1. cubic La2O3 in Ia-3: r2SCAN E_f -3.68 eV/atom; vs lab value: La2O3 (A-type, P-3m1): formation enthalpy -1793.7 kJ/mol, or -3.7181 eV/atom (298 K)
2. monoclinic HfNb₂O₇ in C2/c: HSE06 volume per atom 12.3 Å³ per atom